Calculated properties

Compound  Case  Functional  Remark  Result
baddeleyite-type hafnium oxide  niobium atom occupying a hafnium lattice site, total magnetic moment 1 μB for q = 0 and 2 μB for q = -1  DD-r2SCAN  such barriers missed their lab check, and real ones can be far lower  electron capture barrier Eb (classical, CCD, initial charge state q = 0) 0.17 eV; Marcus electron-capture barrier, q = 0 0.15 eV
GaN (gallium nitride)  lithium atom occupying a gallium lattice site, total magnetic moment 3 μB for q = +1 and 2 μB for q = 0  HSE06 hybrid DFT  the same atoms are lower as another defect; the spin is unsure; from an extrapolated curve; such barriers missed their lab check, and real ones can be far lower  classical hole capture barrier at charge 0 from the configuration coordinate diagram 0.09 eV; Eb (Marcus), hole capture, q = 0 0.09 eV
4H-silicon carbide  silicon divacancy, hh configuration (hexagonal Si site + hexagonal Si site), total magnetic moment 6 μB for q = -2 and 5 μB for q = -3, metastable configuration for q = -2  HSE06 hybrid DFT  the same atoms are lower as another defect; the spin is unsure; the pair isn't bound at some charges; such barriers missed their lab check, and real ones can be far lower  electron capture barrier Eb (classical, CCD, initial charge state q = -2) 0.86 eV; Marcus electron-capture barrier, q = -2 0.74 eV
β-silicon nitride  nitrogen–silicon divacancy, N site in a shell of 3 Si, mean radius 1.73 Å, charge states +2 and +1 with net moments of 3 μB and 2 μB respectively  r2SCAN meta-GGA  the same atoms are lower as another defect; the spin is unsure; one charge would lose its carrier to a band; such barriers missed their lab check, and real ones can be far lower  classical hole capture barrier at charge +1 from the configuration coordinate diagram 0.28 eV